[r²SCAN] AcPd2Al5 in Immm: bulk modulus B0 = 97 GPa
[r²SCAN+rVV10] tetragonal CuRh2Zr in P4/mmm: computed band gap Eg = 0.0 eV
[r²SCAN+rVV10] monoclinic Bi4Se5S in C2/m: net magnetic moment μ = 0.0 Bohr magnetons per atom
[r²SCAN] monoclinic Er3Tb2Si4 in P2_1/c: ρ_calc = 7.58 g/cm^3, ΔE vs. competing phases = 3 meV per atom, electronic DOS g(EF) = 0.63 per eV per atom
[DD-RSH-CAM with spin-orbit coupling] trigonal MoNb4Ba7O20 in P3m1: computed DD-RSH-CAM minimum direct gap minus fundamental gap = 0.04 eV
[r²SCAN+rVV10] monoclinic In3AsSe6 in P2_1/m, no spin: ρ_calc = 5.91 g/cm^3, cohesive energy = 3.25 eV per atom
[r²SCAN] (10-10)-oriented hexagonal In3Rh2Sc3 surface in P-62m: surface energy γ = 1.2 J/m²
[the study of a defect (r²SCAN+rVV10, against HSE06's band edges)] monoclinic CdAg2SiSe3S in Cm, magnesium at the silicon position (Mg_Si): mid-gap defect formation energy in the most favourable chemical-potential limit = 1.61 eV
[the study of a defect in DD-RSH-CAM (with r²SCAN's lattice and size correction)] monoclinic Bi2Se3O10 in C2/c, germanium at the bismuth position (Ge_Bi): depth of the defect donor level below the conduction band edge (DD-RSH-CAM functional) = 3.06 eV, acceptor charge transition level (CTL) of the defect above EV in DD-RSH-CAM = 3.52 eV, DD-RSH-CAM energy separation between the deepest defect level and the nearer of the VBM and CBM = 3.06 eV
[r²SCAN] (131)-oriented orthorhombic CoTiB3 surface in Cmcm, no spin: surface energy γ = 2.9 J/m²
[HSEsol] ZrGeO4 in I41/a: net magnetic moment μ = 0.0 Bohr magnetons per atom
[r²SCAN] (010)-oriented orthorhombic MoBiO4 surface in Pna2_1: surface energy γ = 0.5 J/m²
[GGA-PBEsol] rhombohedral Ti4CN3 in R-3m: formation energy from the elements = -1.7 eV per atom
[r²SCAN] hexagonal InHf2N in P6_3/mmc, single chlorine impurity atom: enthalpy of solution of Cl substituting for N = 0.79 eV, ΔH_sol(Cl on N site) at saturation = 3.48 eV, relaxation volume of Cl on the N site = 10.9 Å3
[an optimally tuned hybrid (PBE-based, with a spin-orbit correction)] monoclinic Cu2P7 in C2/m: computed direct–fundamental bandgap difference (optimally tuned hybrid functional) = 0.00 eV
[r²SCAN] hexagonal AlNiY in P-62m: formation energy from the elements = -0.6 eV per atom